Computed values

1. beta-Ga2O3 [C2/m], Os substituting for Ga (OsGa), charge +2, spin 3/2, on the Ga site with 6 O at a mean 2.00 Å, about Cs symmetry, nucleus: Ga with 4 O at 1.82 to 1.92 Å, 3.39 Å from the atom with the most spin: HSE (remark: the isotropic part lacks core polarization) principal ⁶⁹Ga hyperfine value (smallest in size) 8.15 MHz, principal ⁶⁹Ga hyperfine value (middle in size) 8.16 MHz, principal ⁶⁹Ga hyperfine value (largest in size) 12.0 MHz
2. dissociation of SiH2I2* into SiH2I* and I* on the Si-terminated NbSi2(10-12) surface precovered with 13.7 Si atoms/nm², 1.53 nm² cell: harmonic transition-state theory on RPBE//rev-vdW-DF2 (remark: the layer has a lower arrangement that the search missed) log10 of the reaction probability per collision from the gas (300 °C) -11.1
3. an extra Be atom in amorphous W36Si14N50, relaxed from the largest voids, mean over sites: RPBE on r²SCAN geometries (remark: the same calculation in r2SCAN missed its lab check; a learned potential made the glass; single hops understate the barrier to diffusion) barrier of the easiest single hop 0.81 eV, solution energy at the easiest hop's saddle (against bulk Be) 0.15 eV
4. SiC [F-43m], In on Si's site at the Si core of the Lomer edge dislocation, Burgers vector 1/2⟨110⟩, line along ⟨110⟩, glide plane (001), core structure: 5/7 ring, one defect per 12.3 Å of line: r²SCAN (remark: this method missed its lab check in Si; the crystal between the cell's cores is strongly sheared) binding energy to the dislocation (positive if they attract, Fermi level 0.34 eV above the valence band) 1.94 eV, binding energy to the dislocation (positive if they attract, Fermi level 1.66 eV above the valence band) 1.75 eV
5. bare Si(100) in the p(2×2) buckled-dimer reconstruction, C atom (bonded to 3 H and Si; one of 3 alike) of intact adsorbed SiMe3(OH), coverage 0.85 per nm²: HSE06 ΔSCF on r²SCAN+rVV10 geometries (remark: not checked against measurements; at best metastable, as a reacted form is lower) core-level C 1s binding-energy shift (relative to C bonded to 3 H and Si in gaseous SiMe3(OH)) -0.10 eV
6. gaseous NbF4(NEtMe), name: (ethylmethylamido)tetrafluoroniobium: ωB97M-V//ωB97X-D3(BJ) (remark: the ion is at best metastable) change in the cation's energy on relaxing from the neutral's geometry -1.18 eV
7. monoclinic Al7BN8 [Cm], Ca substituting for B (CaB), an ordered alloy, in the growth that favours it most, with chemical potentials relative to the elements of -1.53 eV for Ca and -1.72 eV for B: r²SCAN with HSE06 band edges (remark: the host itself is unstable; the chemical potentials are unsure; not converged with the cell's size; not checked against measurements) formation energy with Fermi level at valence band top (charge -1) 1.53 eV, formation energy with Fermi level in mid gap -1.01 eV
8. amorphous InGaZnO4 (cooled at 270 K/ps), Ga atom (bonded to 4 O; 3.79 Å from the defect) at an O vacancy (charge +2; the missing O was bonded to 1 In, 1 Ga and 1 Zn; nearest metals Zn at 1.9 Å, In at 2.2 Å, Zn at 2.5 Å, Ga at 3.1 Å and Zn at 3.4 Å): r²SCAN (remark: such values missed their lab check; a learned potential made the glass; includes a lasting rearrangement of the glass) quadrupole coupling C_Q of ⁷¹Ga 14.0 MHz, field-gradient asymmetry η 0.83
9. surface-hydroxylated m-HfO2(-111) (2.3 OH_t and 2.3 OH_br per nm²), O atom (in C4H13N2OZr; bonded to H and Zr) of the adsorbed product of the step O-Zr(NMe2)3* + H2O → O-Zr(NMe2)2(OH)* + HNMe2 (earlier: Zr(NMe2)4 binds at O-H and loses NMe2 as HNMe2), coverage 0.76 per nm²: PBEsol ΔSCF on r²SCAN+rVV10 geometries (remark: its lab check passed, but had no case like this; the product may have lower forms) core-level O 1s binding energy (from the vacuum level of the adsorbate-free surface, calibrated to one measured line) 536.66 eV, core-level O 1s binding-energy shift (relative to the substrate's own line) 1.32 eV
10. ordered Hf0.5Zr0.5O2 [Pc], Y–H complex (Y_Zr–H_i), polar orthorhombic phase, Hf and Zr in alternate (001) planes, charge +1, spin 1/2, about C1 symmetry, nucleus: Hf with 7 O at 2.09 to 2.26 Å, 2.1 Å from the atom with the most spin: r²SCAN on HSE06 geometries (remark: a lower, rearranged state exists) net spin on the atom (in its Voronoi cell) -0.010 electrons
11. C2H5(ads) on Ru(0001) with an initial EtCp coverage of 1.9 per nm², 1.59 nm² cell: rev-vdW-DF2 net Bader charge on the adsorbate -0.29 e, work function change on adsorption -0.11 eV, highest harmonic wavenumber of the adsorbate 2998 cm-1
12. pristine Al(111), ordered monolayer of the phosphonic acid C6H6F9O3P (R-PO(OH)2 → RPO3H* + ½ H2, R = 1H,1H,2H,2H-perfluorohexyl), 3.63 molecules per nm², 1 per cell: rev-vdW-DF2 (remark: this kind of calculation missed its lab check; such changes were mostly too negative; a thicker slab binds a little more weakly) change in work function on coating -0.05 eV
13. ZB GaAs, Ga–S complex (GaAs–SAs), charge 0, spin 1/2, about C1 symmetry, nucleus: As with 4 Ga at 2.45 to 2.51 Å, 3.95 Å from the atom with the most spin: HSE (remark: sensitive to the k-mesh; the isotropic part lacks core polarization; in a test radical the isotropic part was over 25% off the all-electron value) isotropic ⁷⁵As hyperfine coupling a 63.7 MHz, axial ⁷⁵As hyperfine coupling b (A∥ = a + 2b) 22.1 MHz
14. amorphous In-Ga-Zn oxide (In:Ga:Zn = 2:1:2), O atom (neighbours Ga at 1.84 Å (which has 4 O), Zn at 1.97 Å (3 O), In at 2.08 Å (4 O); 2.7 Å from the defect) at an O vacancy holding one H (charge +1; as H on metal; the missing O was bonded to 2 In and 1 Zn; nearest metals In at 2.0 Å, Zn at 2.1 Å, In at 2.1 Å, Zn at 2.9 Å and Ga at 3.6 Å): r²SCAN ΔSCF (remark: not checked against measurements; a learned potential made the glass; without the cell's charged background, about 0.2 eV higher per unit of positive charge) core-level O 1s binding-energy shift (relative to its element's mean in the defect-free film) 0.30 eV
15. β-Si3N4, Mg–Ti complex (MgSi–TiSi), charge -1, C1 symmetry, local vibrational mode: the 3rd highest of 4, mostly of atoms other than the defect's Mg, in a phonon gap: PBEsol at r²SCAN's lattice (remark: its lab check passed, but had no case like this) harmonic wavenumber 775 cm-1
16. In-Ga-Zn oxide (amorphous, 3:2:1 metal atomic ratio), O atom (bonded to 3 In at 2.05 to 2.11 Å), defect-free, quenched sample 4: HSE06 on r²SCAN geometries (remark: such values missed their lab check; a learned potential made the glass) quadrupole coupling C_Q of ¹⁷O 2.25 MHz
17. m-ZrO2, Cu substituting for Zr (CuZr), net spin 1 μB at charge -2 and 0 μB at charge -3: HSE (remark: such energies were too low in their lab check) vertical emission energy if radiative (electron capture at charge -2) 0.07 eV, vertical photoionization energy (electron release from charge -3) 2.27 eV
18. transition state for conversion of PtCl2(CO)2 and H2O2 into Pt(OOH)Cl(CO)2 and HCl by homogeneous vapor-phase protonolysis, singlet path: ωB97X-D3(BJ) Pt-Cl distance (breaking bond) 3.02 Å, Pt-Cl Mayer bond order (breaking bond) 0.26, H-O distance (breaking bond) 1.01 Å, H-O Mayer bond order (breaking bond) 0.84, Pt-O distance (forming bond) 2.11 Å, Pt-O Mayer bond order (forming bond) 0.44
19. C_O defect near the interface between amorphous HfO2 and the amorphous InGaZn4O7 beneath it, 0.2 Å into the amorphous HfO2 from interface 1: HISS (remark: one site in one model; a metastable level in HSE06; includes a wider rearrangement of the stack; the same calculation in HSE06 missed its lab check) transition level above valence band of amorphous InGaZn4O7 (+3/+2) 3.14 eV, transition level above valence band of amorphous InGaZn4O7 (+1/0) 3.32 eV
20. H* on Rh(211) with 10.1 pre-adsorbed H* per nm², 1.78 nm² cell: rev-vdW-DF2 net Bader charge on the adsorbate -0.15 e, work function change on adsorption 0.00 eV, highest harmonic wavenumber of the adsorbate 1323 cm-1
21. cubic Sc2O3 [Ia-3], missing O atom (VO), net spin 0 μB at charge +2 and 1 μB at charge +1: DD-r²SCAN mass-weighted displacement ΔQ between the charge states (+2/+1) 2.02 amu^½ Å, largest displacement of an atom between the charge states (+2/+1) 0.15 Å
22. SiO2 on polar GaN surfaces, O vacancy with added H (charge +3; 1.6 Å into the amorphous SiO2 from the interface at the Ga face (0001) of GaN; nearest its centre are H at 0.0 Å, O at 1.0 Å and O at 1.9 Å) in a stack: PBEsol on HSE06 geometries (remark: atoms' shifts narrowly missed their lab check; one small model of the interface; atoms move off their sites; the passivant doesn't stay bonded at the defect) initial-state O 1s binding-energy shift caused by the defect (one atom 3.4 Å from the defect's centre, the higher in value of 2 sorts there) 1.89 eV, initial-state Ga 2p binding-energy shift caused by the defect (one atom 3.4 Å from the defect's centre) 1.03 eV, initial-state N 1s binding-energy shift caused by the defect (one atom 3.6 Å from the defect's centre) 1.24 eV, initial-state O 1s binding-energy shift caused by the defect (one atom 3.6 Å from the defect's centre) 1.44 eV
23. short-circuited Mo(110)/Pca2_1-Hf0.5Zr0.5O2(001)/Mo(110) heterostructure, 8 cation planes thick, ordered alloy, bcc Mo strained to fit the film, single domain, polarization counted from cubic fluorite, with In in place of all the outermost cations and 1/2 O removed for each outermost cation at its top interface, polarized toward the top interface: r²SCAN+rVV10 (remark: not checked against measurements) mean out-of-plane polar cation-anion offset in the bulk 0.29 Å
24. antiparallel GaSe-type AlSe/HfSe2 heterobilayer (AlSe on top) in AbC/BaaB stacking, sites lettered from the bottom, anions in capitals, strained to a common lattice: HSE06-D3(BJ) on r²SCAN+rVV10 geometries (remark: not checked against measurements) electrostatic potential step (vacuum above minus below) -12.0 mV